Computed values

Task: estimate the r²SCAN+rVV10 result for GeLa2S in #141.
Answer: shortest La–Ge bond length 3.03 Å and shortest La–S bond length 3.03 Å

Q: What does r2SCAN meta-GGA give for Ta3Nb2Mo2 intermetallic in #166?
A: The ε2^inter(3 eV) is 19 and the ε2^inter(5 eV) is 20.

Task: estimate the r2SCAN meta-GGA result for B2EuO6Sc in #148.
Answer: Nv at 300 K 6.7e+19 per cm³, VB1–VB2 splitting in the spin channel of the VBM 0.23 eV and absolute energy difference between the majority- and minority-spin VBMs 0.47 eV

Q: What does HSE06 hybrid DFT give for Mn4AuGeN2 in P-6m2?
A: The theoretical electronic band gap is 0.00 eV.

Task: estimate the r2SCAN meta-GGA result for NbRhB3 in Cmcm.
Answer: ΔHf -0.64 eV per atom

Task: estimate the r²SCAN+U+rVV10 result for C14H28CoN2O12 in #2.
Answer: cell volume per atom 8.4 A^3/atom

Task: estimate the r2SCAN meta-GGA result for Ni4Cu3Si in I4/mmm.
Answer: ε2^inter(0.5 eV) 37, ε2^inter(0.75 eV) 41, ε2^inter(1 eV) 37, ε2^inter(1.25 eV) 31, ε2^inter(1.5 eV) 24 and ε2^inter(2 eV) 17

Q: What does r²SCAN+rVV10 give for copper(II) diselenite in #15?
A: The electron effective mass mn* (density of states) is 8.4 m_e, the conduction-band effective DOS at 300 K is 6.1e+20 per cm³, the splitting between the lowest CB and the next like-spin CB is 0.00 eV, the valence-band hole effective mass is 4.6 m_e, the hole density-of-states effective mass is 3.5 m_e and the Nv at 300 K is 1.7e+20 per cm³.